Computed values

Formula; Symmetry; Case; Theory; Result
tetragonal MgNbO6Ta; P4_2nm; (001) biaxial strain, ε∥ = +2.25%, ε⊥ = 0; MACE-MPA-0+D3(BJ) (machine-learned potential); "strain-induced change in total energy 13.10 meV per atom; average of the two in-plane principal stresses (tension taken as positive) 7.599 GPa"
monoclinic HfN8Zr7; C2/m; biaxially strained by -0.75% in the (001) plane; MACE-MPA-0 (machine-learned potential); "strain-induced change in total energy 1.718 meV per atom; average of the two in-plane principal stresses (tension taken as positive) -3.039 GPa"
Ba4HfO6; R-3c; +1% uniaxial strain along [0001]; SevenNet-l3i5 (machine-learned potential); "strain-induced change in total energy 0.977 meV per atom; tension-positive uniaxial stress 1.645 GPa"
rhombohedral GeSi; R-3m; uniaxially strained by +1.5% along [0001], zero transverse strain; LDA; "strain-induced change in total energy 2.523 meV per atom; tension-positive uniaxial stress 2.596 GPa"
orthorhombic MgO2Zn; Pmc2_1; +2% [100] uniaxial strain; rigid-ion Morse (force field); "strain-induced change in total energy 1.228 meV per atom; tension-positive uniaxial stress 1.637 GPa"
rhombohedral Co3Ni3Pt; R3m; -1% [0001] uniaxial strain; PET-OMat-S (machine-learned potential); "strain-induced change in total energy 1.159 meV per atom; tension-positive uniaxial stress -3.208 GPa"
CoNiF4; Cmmm; +2.4% biaxial strain in the (001) plane; MACE-MPA-0 (machine-learned potential); "strain-induced change in total energy 5.800 meV per atom; average of the two in-plane principal stresses (tension taken as positive) 3.143 GPa"
tetragonal La2O2Te; I4/mmm; biaxially strained by +1% in the (001) plane; PET-OMat-S (machine-learned potential); "strain-induced change in total energy 2.499 meV per atom; average of the two in-plane principal stresses (tension taken as positive) 1.892 GPa"
fluorite-type CoSi2; Fm-3m; -0.75% biaxial strain in the (001) plane; GFN1-xTB (tight binding); "strain-induced change in total energy 0.660 meV per atom; average of the two in-plane principal stresses (tension taken as positive) -1.096 GPa"
wurtzite InSb; -; (0001) biaxial strain, ε∥ = +2%, ε⊥ = 0; AM05; "strain-induced change in total energy 8.841 meV per atom; average of the two in-plane principal stresses (tension taken as positive) 1.829 GPa"
trigonal CuS2Sc; P3m1; uniaxially strained by -2.4% along [0001], zero transverse strain; GGA-PBEsol; "strain-induced change in total energy 5.720 meV per atom; tension-positive uniaxial stress -4.211 GPa"
orthorhombic CoMnNiW; Fmmm; biaxially strained by -0.75% in the (001) plane; PET-OMAD-S (machine-learned potential); "strain-induced change in total energy 2.318 meV per atom; average of the two in-plane principal stresses (tension taken as positive) -4.341 GPa"
rhombohedral Ge6Si3Sn5; R3m; biaxially strained by -1% in the (0001) plane; GFN1-xTB (tight binding); "strain-induced change in total energy 1.758 meV per atom; average of the two in-plane principal stresses (tension taken as positive) -1.106 GPa"
trigonal AsGa2P; P3m1; (0001) biaxial strain, ε∥ = +2.4%, ε⊥ = 0; GGA-PBEsol; "strain-induced change in total energy 13.42 meV per atom; average of the two in-plane principal stresses (tension taken as positive) 4.157 GPa"
orthorhombic As2Cl2CrZn3; Cmm2; +6.75% shear deformation between [010] and [001]; MACE-MPA-0 (machine-learned potential); "strain-induced change in total energy 7.726 meV per atom; shear stress τ 1.720 GPa"
monoclinic BaBiO3; C2/m; biaxially strained by +1% in the (001) plane; r²SCAN; "strain-induced change in total energy 1.673 meV per atom; average of the two in-plane principal stresses (tension taken as positive) 1.799 GPa"